First-principles data

formula  space group  method  result
PaPuS3  Pnma  r2SCAN meta-GGA  electrons per atom (filled shells, Pa 6d) 2.5; electrons per atom (filled shells, Pa 5f) 1.8; band centre from the Fermi level (filled shells, Pa 5f) -1.52 eV; electrons per atom (filled shells, Pu 6d) 2.0; electrons per atom (filled shells, Pu 5f) 5.5; band centre from the Fermi level (filled shells, Pu 5f) -0.87 eV
SrCu₃Al₅  Cmcm  r2SCAN meta-GGA  unscreened plasma energy of free electrons 4.43 eV; least unscreened plasma energy over polarisations 3.72 eV; lowest plasmon 13.84 eV; plasmonic quality −ε1/ε2 at 633 nm 0.04; sunlight absorbed by an opaque piece 36 %; daylight through a 10 nm film 17 %